Calculated properties

With r2SCAN+rVV10, we obtain for methoxo(methyl)bis(methylcyclopentadienyl)hafnium adsorbed on a full inhibitor layer of butanal (bound by butanal → C4H8O*; 0.9 per nm²) on a-Si3N4 with 4.3 NH2/nm² and 4.3 NH/nm² (in-plane cell area 1.16 nm²) (remark: not checked against measurements; one patch of a glass that a learned potential made; the slab has a lower form) a molecular adsorption energy (negative if bound) of -1.07 eV.
With optB88-vdW//r2SCAN+rVV10, we obtain for HfCl4 adsorbed on a full inhibitor layer of hexafluoroacetylacetone (enol) (bound by Hhfac → C5HO2F6* + ½ H2; 2.0 per nm²), less one molecule per cell, on pristine W(110) (in-plane cell area 1.48 nm²) (remark: not checked against measurements) a molecular adsorption energy (negative if bound) of -2.05 eV.
Calculations on tetrakis(dimethylamido)hafnium adsorbed on a full inhibitor layer of butylphosphonic acid (bound by BuPO3H2 + OH* → PC4H10O3* + H2O; 0.7 per nm²) on amorphous SiO2 with a methylated surface, used as a model of SiOCH, having 2.8 Si-CH3 and 1.4 OH per square nanometer (in-plane cell area 1.45 nm²) with HSE06-D3(BJ)//r2SCAN+rVV10 (remark: not checked against measurements; one patch of a glass that a learned potential made; the slab may have a lower form) yield a molecular adsorption energy (negative if bound) of -0.88 eV.
With optB88-vdW//r2SCAN+rVV10, we obtain for isopropoxodimethylaluminium adsorbed on a full inhibitor layer of butanethiol (bound by BuSH → C4H9S* + ½ H2; 5.7 per nm²) on pristine Ru(0001) (in-plane cell area 1.57 nm²) (remark: not checked against measurements) a molecular adsorption energy (negative if bound) of -0.58 eV.